{"formula": "B2IrO6Rh", "sg": "R-3, rhombohedral", "case": "Pt substituting for Ir (Pt(Ir)), 1 in 4", "xc": "HSE06", "remark": "doubtful: it includes the strain energy of another functional's geometry", "substitution energy [eV]": 2.10}
{"formula": "CdHg3Te4", "sg": "P-4m2", "case": "Al substituting for Hg (site 2 of 2), 1 in 12", "xc": "r2SCAN", "calculated gap between filled and empty levels [eV]": 0.000}
{"formula": "sodium orthotitanate (Na4TiO4)", "sg": "P-1, triclinic", "case": "neutral Na vacancy (V(Na)) (site 3 of 4), 36-atom cell", "xc": "r2SCAN", "mean outward shift of the defect site's first shell of neighbours [Å]": 0.191, "largest shift of a host atom [Å]": 0.355}
{"formula": "keatite (SiO2)", "sg": "P43212", "case": "As substituting for Si (site 1 of 2), 1 in 12", "xc": "HSE06", "substitution energy [eV]": 6.96}
{"formula": "Ti3MoIr", "sg": "Cmcm", "xc": "PET-OMat-S (machine-learned potential)", "remark": "without LO-TO splitting", "top optical phonon [cm-1]": 309}
{"formula": "AlC4RuTi6", "sg": "P-6m2, hexagonal", "case": "Sn substituting for Al (Sn(Al)), 1 in 4", "xc": "r2SCAN+D3(BJ)-ATM", "density of states within about 0.4 eV of the Fermi level [states/eV per atom]": 0.361}
{"formula": "S3SeSnZr", "sg": "Pmn21, orthorhombic", "case": "2D sheet, 2 layers", "xc": "r2SCAN+D3(BJ)-ATM", "cleavage energy [J/m2]": 0.24}
{"formula": "WPd3", "sg": "Pmmn", "xc": "PBEsol+DMFT", "largest lasting moment of a d shell in the paramagnet [μB]": 0.006, "largest instantaneous moment of a d shell [μB]": 0.805, "mass enhancement of the quasiparticles": 1.021}
{"formula": "Al10Cu4Ru", "sg": "I4/mmm, tetragonal", "case": "neutral Al vacancy (V(Al)) (site 2 of 3), 30-atom cell", "xc": "PBEsol", "density of states within about 0.4 eV of the Fermi level [states/eV per atom]": 0.392}
{"formula": "AgCuPt2Sc4", "sg": "R-3m, rhombohedral", "case": "neutral Ag antisite on the Cu site (Ag(Cu)), 32-atom cell, from the pure elements", "xc": "BEEF-vdW", "remark": "doubtful: it includes the strain energy of another functional's geometry", "defect formation energy [eV]": 0.32}
{"formula": "SrAl12", "sg": "C2/m", "case": "Ga substituting for Al (site 3 of 3), 1 in 24", "xc": "PET-OMat-S (machine-learned potential)", "substitution energy [eV]": 0.03}
{"formula": "BrHIK", "sg": "Pm, monoclinic", "case": "Cl substituting for I (Cl(I)), 1 in 8", "xc": "GW (G0W0@r2SCAN)", "calculated widest gap near the Fermi level [eV]": 6.261, "calculated gap between filled and empty levels [eV]": 6.261}
{"formula": "Ti4W", "sg": "P21/m, monoclinic", "case": "(010)-oriented surface, 9.1 Å film", "xc": "r2SCAN+SOC", "remark": "doubtful: it includes the strain energy of another functional's geometry", "surface energy [J/m2]": 2.13}
{"formula": "Ca3InN3", "sg": "Cmcm, orthorhombic", "case": "(001)-oriented surface, 10.0 Å film", "xc": "PBEsol", "ionization energy [eV]": 3.57}
{"formula": "Sn3Si5", "sg": "P-4m2", "case": "Al substituting for Sn (site 2 of 2), 1 in 12", "xc": "r2SCAN", "substitution energy [eV]": 0.10}
{"formula": "monoclinic distrontium silicate", "case": "In substituting for Si (In(Si)), 1 in 4", "xc": "r2SCAN", "lattice constant a [Å]": 5.777, "lattice constant b [Å]": 7.250, "lattice constant c [Å]": 11.21, "mean distance from the doped site to its 4 nearest neighbours [Å]": 2.034, "change in volume per atom [%]": 6.364}
{"formula": "RuCo2Ni2RhAl6", "sg": "Pmm2", "xc": "HISS", "remark": "doubtful", "volume [Å³/atom]": 12.2}
{"formula": "YNi2Ga", "sg": "P63/mmc", "xc": "MACE-MPA-0 (machine-learned potential)", "lowest optical phonon at the zone centre (negative if imaginary) [cm⁻¹]": 74.21}
{"formula": "Fe2Ni2PdPt2", "sg": "C2/m, monoclinic", "case": "(001)-oriented surface, 11.7 Å film", "xc": "PBEsol", "density of states within about 0.2 eV of the Fermi level [states/eV per atom]": 0.918, "spin polarisation near the Fermi level [%]": -58.01, "largest spin moment on one atom [μB]": 3.215}
{"formula": "Al3GaInSb5", "sg": "R3m, rhombohedral", "case": "(11-20)-oriented surface, 4.4 Å film", "xc": "r2SCAN", "electron affinity [eV]": 3.63}
{"formula": "Cd3Hg2S2Te8Zn5", "sg": "P1, triclinic", "xc": "PET-OMat-S+D3(BJ) (machine-learned potential)", "transverse speed of sound in a polycrystal [km/s]": 1.725, "elastic Debye temperature [K]": 187.0}
{"formula": "NbO8Ti3", "sg": "Immm, orthorhombic", "xc": "r2SCAN", "lattice constant a [Å]": 5.962, "lattice constant b [Å]": 6.565, "lattice constant c [Å]": 6.612}
{"formula": "AgAl4Cu3La2", "sg": "P-4m2, tetragonal", "case": "Pt substituting for Ag (Pt(Ag)), 1 in 4", "xc": "r2SCAN", "density of states within about 0.4 eV of the Fermi level [states/eV per atom]": 0.594}
{"formula": "ReSiTa", "sg": "P31m, trigonal", "case": "neutral Si vacancy (V(Si)) (9-fold site), 27-atom cell", "xc": "vdW-DF3-opt2", "density of states within about 0.4 eV of the Fermi level [states/eV per atom]": 0.442}